Simulation summary

When SrPbCdCl6 (P42nm) is calculated with r2SCAN+rVV10, the V_zz at the Sr nucleus is 2.20 ×10²¹ V/m², the EFG asymmetry parameter η at the Sr site is 0.55, the unsigned quadrupole coupling constant (QCC) of Sr is 16.2 MHz, the Sr NQR frequency ν_NQR (highest line) is 2.63 MHz, the V_zz at the Pb nucleus is 5.20 ×10²¹ V/m² and the EFG asymmetry parameter η at the Pb site is 0.79. When TaCrAlC (P6₃mc) is calculated with DFT (r2SCAN), the V_zz at the C nucleus is 0.45 ×10²¹ V/m² and the EFG asymmetry parameter η at the C site is 0.14. We ran DFT (r2SCAN) on La2CoNi3As4 (P-4m2) and found that its V_zz at the La nucleus is -0.62 ×10²¹ V/m², its EFG asymmetry parameter η at the La site is 0.50, its unsigned quadrupole coupling constant (QCC) of La is 3.10 MHz, its La NQR frequency ν_NQR (highest line) is 0.646 MHz, its V_zz at the Co nucleus is -4.96 ×10²¹ V/m² and its EFG asymmetry parameter η at the Co site is 0.00. When trithallium lead pentabromide (P4₁) is calculated with r2SCAN+rVV10, the V_zz at the Pb nucleus is 7.25 ×10²¹ V/m² and the EFG asymmetry parameter η at the Pb site is 0.34. We ran r2SCAN+rVV10 on InOCl (Pmmn) and found that its V_zz at the In nucleus is -5.95 ×10²¹ V/m², its EFG asymmetry parameter η at the In site is 0.85, its unsigned quadrupole coupling constant (QCC) of In is 111 MHz, its In NQR frequency ν_NQR (highest line) is 17.4 MHz, its V_zz at the O nucleus is 3.05 ×10²¹ V/m² and its EFG asymmetry parameter η at the O site is 0.28. We ran DFT (r2SCAN) on Mg₂MnPt₉ (P4/mmm) and found that its V_zz at the Mg nucleus is 0.02 ×10²¹ V/m², its V_zz at the Mn nucleus is -0.36 ×10²¹ V/m², its EFG asymmetry parameter η at the Mn site is 0.00, its unsigned quadrupole coupling constant (QCC) of Mn is 2.85 MHz and its Mn NQR frequency ν_NQR (highest line) is 0.854 MHz. When KPbTiCl₆ (Cc) is calculated with r2SCAN+U+rVV10, the V_zz at the Ti nucleus is 7.15 ×10²¹ V/m², the EFG asymmetry parameter η at the Ti site is 0.18, the unsigned quadrupole coupling constant (QCC) of Ti is 42.7 MHz and the Ti NQR frequency ν_NQR (highest line) is 9.12 MHz. We ran DFT (r2SCAN) on BaAu₄As₃ (P4/mmm) and found that its V_zz at the Ba nucleus is -4.49 ×10²¹ V/m², its EFG asymmetry parameter η at the Ba site is 0.00, its unsigned quadrupole coupling constant (QCC) of Ba is 25.6 MHz and its Ba NQR frequency ν_NQR (highest line) is 12.8 MHz. When KCdSbCl₆ (P312) is calculated with r2SCAN+rVV10, the V_zz at the Sb nucleus is 0.58 ×10²¹ V/m², the EFG asymmetry parameter η at the Sb site is 0.00, the unsigned quadrupole coupling constant (QCC) of Sb is 7.56 MHz, the Sb NQR frequency ν_NQR (highest line) is 2.27 MHz, the V_zz at the Cl nucleus is -8.98 ×10²¹ V/m² and the EFG asymmetry parameter η at the Cl site is 0.80. We ran DFT (r2SCAN) on TmPt2 (Fd-3m) and found that its V_zz at the Tm nucleus is 0.00 ×10²¹ V/m². When C₁₃H₁₆O₃Si (Cc) is calculated with r2SCAN+rVV10, the V_zz at the Si nucleus is 1.92 ×10²¹ V/m² and the EFG asymmetry parameter η at the Si site is 0.16. We ran DFT (r2SCAN) on CsO2 (C2/m) and found that its V_zz at the Cs nucleus is 3.25 ×10²¹ V/m², its EFG asymmetry parameter η at the Cs site is 0.46, its unsigned quadrupole coupling constant (QCC) of Cs is 0.269 MHz, its Cs NQR frequency ν_NQR (highest line) is 0.056 MHz, its V_zz at the O nucleus is -24.1 ×10²¹ V/m² and its EFG asymmetry parameter η at the O site is 0.87.